Within PET-OMAD-S (machine-learned potential), TiSc8P6 in R-3 (pressure: 1.5 GPa) is found to have a Voigt–Reuss–Hill shear modulus of 42.76 GPa, an E_VRH of 108.3 GPa, a single-crystal elastic constant C11 of 136.3 GPa, a single-crystal elastic constant C12 of 58.65 GPa, a single-crystal elastic constant C13 of 54.80 GPa and a single-crystal elastic constant C33 of 97.82 GPa.
Pt5Pd in P4/mmm was studied in EAM (force field), where its Voigt–Reuss–Hill shear modulus equals 63.38 GPa, its E_VRH equals 176.6 GPa, its single-crystal elastic constant C11 equals 371.3 GPa, its single-crystal elastic constant C12 equals 214.3 GPa, its single-crystal elastic constant C13 equals 245.9 GPa and its single-crystal elastic constant C33 equals 332.6 GPa.
Within SevenNet-l3i5 (machine-learned potential), SnCd2S3 in Immm is found to have a Voigt–Reuss–Hill shear modulus of 24.47 GPa, an E_VRH of 65.22 GPa, a VRH Poisson's ratio of 0.333, a longitudinal wave velocity of the polycrystalline aggregate of 4.205 km s⁻¹, a polycrystalline transverse sound velocity of 2.106 km s⁻¹ and a Debye characteristic temperature from elastic data of 250.8 K.
Within r2SCAN, Ni3Pd3Pt2 in Pmmm (lattice fixed to that of Fe2Pd3Ni3) (remark: doubtful) is found to have a Voigt–Reuss–Hill shear modulus of 101.0 GPa, an E_VRH of 271.6 GPa, a VRH Poisson's ratio of 0.344, a longitudinal wave velocity of the polycrystalline aggregate of 5.420 km s⁻¹, a polycrystalline transverse sound velocity of 2.640 km s⁻¹ and a Debye characteristic temperature from elastic data of 378.7 K.
AgNiRhMo in P4mm was studied in PET-OMat-S (machine-learned potential), where its Voigt–Reuss–Hill shear modulus equals 63.55 GPa, its E_VRH equals 170.7 GPa, its VRH Poisson's ratio equals 0.343, its longitudinal wave velocity of the polycrystalline aggregate equals 5.037 km s⁻¹, its polycrystalline transverse sound velocity equals 2.460 km s⁻¹ and its Debye characteristic temperature from elastic data equals 337.8 K.
Within PET-OMat-S (machine-learned potential), WCrFe in Imma is found to have a Voigt–Reuss–Hill shear modulus of 92.51 GPa, an E_VRH of 245.9 GPa, a VRH Poisson's ratio of 0.329, a longitudinal wave velocity of the polycrystalline aggregate of 5.321 km s⁻¹, a polycrystalline transverse sound velocity of 2.687 km s⁻¹ and a Debye characteristic temperature from elastic data of 385.4 K.
Pt7W in Fm-3m was studied in MACE-MPA-0 (machine-learned potential), where its Voigt–Reuss–Hill shear modulus equals 81.25 GPa, its E_VRH equals 221.9 GPa, its single-crystal elastic constant C11 equals 359.9 GPa, its single-crystal elastic constant C12 equals 232.4 GPa, its single-crystal elastic constant C44 equals 95.61 GPa and its VRH Poisson's ratio equals 0.365.
Zn3Mg3Se4Te2 in P3m1 was studied in PET-OMAD-S+D3(BJ) (machine-learned potential), where its Voigt–Reuss–Hill shear modulus equals 14.68 GPa, its E_VRH equals 40.28 GPa, its single-crystal elastic constant C11 equals 79.22 GPa, its single-crystal elastic constant C12 equals 40.63 GPa, its single-crystal elastic constant C13 equals 35.19 GPa and its single-crystal elastic constant C33 equals 90.16 GPa.